First-principles data

cubic PdZn₇ [Fm3̄m, #225], neutral Zn vacancy (next to 2 Pd and 10 Zn), in the palladium-rich limit, using a cell of 32 atoms / DFT-r2SCAN (remark: doubtful) / formation energy 0.11 eV
La3Zn2Ga [Cmmm], neutral Ga vacancy, 24-atom cell, from the pure elements / PET-MAD-S 1.6 (machine-learned potential) / formation energy 1.63 eV
Sr4Hf3TiO12 [P-1], neutral O vacancy (site 1 of 6), 40-atom cell, from the pure elements / DFT-r2SCAN (remark: doubtful) / formation energy 7.02 eV
rhombohedral Cd₂SSe [R3m, #160], neutral Cd vacancy (site 4 of 8), 48 atoms per supercell, pure elements as reference / r²SCAN+rVV10 (remark: doubtful: it includes the strain energy of another functional's geometry) / formation energy 3.98 eV
PbFCl-type CaHCl [P4/nmm], neutral Cl vacancy, 48-atom cell, from the pure elements / r²SCAN+D4 / formation energy 4.81 eV
monoclinic Ca₂MnSbO₆ [C2/m, #12], neutral Sb vacancy, 40 atoms per supercell, pure elements as reference / DFT-r2SCAN (remark: not the ground state; doubtful) / formation energy 5.89 eV
trigonal Cs₃H₂Br [P3̄m1, #164], neutral Cs vacancy (next to 6 H), 24 atoms per supercell, pure elements as reference / MS0 (remark: doubtful: it includes the strain energy of another functional's geometry) / formation energy 3.29 eV
trigonal Ge₂BiInTe₅ [P3m1, #156], neutral Te vacancy (site 4 of 5), 36 atoms per supercell, pure elements as reference / DFT (LDA) / formation energy 1.36 eV
tetragonal TaCuAl₂ [P4/mmm, #123], neutral Al vacancy, 32 atoms per supercell, pure elements as reference / DFT-HSE06 (remark: doubtful: it includes the strain energy of another functional's geometry) / formation energy 2.68 eV
tetragonal CaPb₄S₅ [I4/m, #87], neutral antisite Ca on the Pb sublattice, 40 atoms per supercell, pure elements as reference / PET-OMat-S (machine-learned potential) / formation energy -3.08 eV
Hf4Mn [I4/m], neutral Hf vacancy, 25-atom cell, Hf-rich / DFT-HSE06 (remark: doubtful: it includes the strain energy of another functional's geometry) / formation energy 2.86 eV
hexagonal WMo₃S₄Se₄ [P6̄m2, #187], neutral antisite Se on the Mo sublattice (next to 6 S), 36 atoms per supercell, pure elements as reference / DFT (LDA) (remark: doubtful: it includes the strain energy of another functional's geometry) / formation energy 5.32 eV
MgYScAl [F-43m], neutral Mg vacancy, 32-atom cell, from the pure elements / r²SCAN-L (remark: doubtful: it includes the strain energy of another functional's geometry) / formation energy 0.86 eV
tetragonal Pd₂Au [I4/mmm, #139], neutral B in an interstitial position, in the palladium-rich limit, using a cell of 27 atoms / DFT (LDA) (remark: doubtful: it includes the strain energy of another functional's geometry) / formation energy -1.38 eV
orthorhombic CoAl₃ [Cmcm, #63], neutral Al vacancy (13-fold site), in the cobalt-rich limit, using a cell of 24 atoms / optB88-vdW (remark: doubtful: it includes the strain energy of another functional's geometry) / formation energy 0.83 eV
In4Ga2Se5S [P3m1], neutral S-on-Se antisite (site 2 of 5), 36-atom cell, from the pure elements / rVV10 / formation energy -0.32 eV
trigonal LiRaFeF₆ [P312, #149], neutral interstitial Ra, 27 atoms per supercell, pure elements as reference / DFT-r2SCAN (remark: doubtful) / formation energy -2.33 eV
orthorhombic YNiGa [Pnma, #62], neutral Y vacancy, 24 atoms per supercell, pure elements as reference / DFT-r2SCAN / formation energy 3.38 eV
hexagonal Li₃As (lithium arsenide) [P6₃/mmc, #194], neutral Ar in an interstitial position, in the arsenic-rich limit, using a cell of 24 atoms / TPSS / formation energy 2.50 eV
monoclinic Rb₂ThAg₂Se₄ [C2/m, #12], neutral antisite Se on the Ag sublattice, 27 atoms per supercell, pure elements as reference / r²SCAN+D3(BJ)-ATM / formation energy 1.24 eV
trigonal In₃Al₅N₇P [P3m1, #156], neutral Al vacancy (site 5 of 5), 48 atoms per supercell, pure elements as reference / DFT-PBEsol / formation energy 0.50 eV
trigonal SnGeSi₄ [P3m1, #156], neutral antisite Si on the Sn sublattice (next to 3 Ge and 1 Si), 36 atoms per supercell, pure elements as reference / r²SCAN+SOC (remark: doubtful: it includes the strain energy of another functional's geometry) / formation energy -0.55 eV
triclinic AuCuNi₃Sn₂ [P1, #1], neutral Cu vacancy, 35 atoms per supercell, pure elements as reference / DFT-PBEsol / formation energy 0.94 eV
Be12Fe [I4/mmm], neutral Fe-on-Be antisite (12-fold site), 52-atom cell, Be-rich / MACE-MPA-0 (machine-learned potential) / formation energy 0.98 eV
orthorhombic Rb₂AgBr₃Cl [Amm2, #38], neutral Ag vacancy, 28 atoms per supercell, pure elements as reference / DFT-PBEsol / formation energy 1.68 eV
orthorhombic Pb₄S₃Te [Amm2, #38], neutral antisite Pb on the Te sublattice, 32 atoms per supercell, pure elements as reference / MS2 (remark: doubtful: it includes the strain energy of another functional's geometry) / formation energy 2.50 eV
Ir3Pt [I4/mmm], neutral C interstitial, 32-atom cell, Pt-rich / r²SCAN+SOC / formation energy 2.28 eV
tetragonal YTiGe [I4/mmm, #139], neutral antisite Ge on the Ti sublattice, 30 atoms per supercell, pure elements as reference / DFT-r2SCAN / formation energy 0.57 eV
trigonal Sr₂YS₃ [P3̄m1, #164], neutral Y vacancy, 24 atoms per supercell, pure elements as reference / PET-OMAD-S (machine-learned potential) / formation energy 1.97 eV
monoclinic AgCd₂GaS₂Se₂ [Pm, #6], neutral S vacancy (next to 2 Cd and 2 Ga), 32 atoms per supercell, pure elements as reference / DFT (LDA) (remark: doubtful: it includes the strain energy of another functional's geometry) / formation energy 3.44 eV
orthorhombic La₂YNi [Pnma, #62], neutral Ni vacancy, 32 atoms per supercell, pure elements as reference / DFT-r2SCAN / formation energy 0.93 eV
tetragonal HfSiC₂ [P4̄m2, #115], neutral Li in an interstitial position, 32 atoms per supercell, pure elements as reference / DFT-HSE06 (remark: doubtful: it includes the strain energy of another functional's geometry) / formation energy -0.14 eV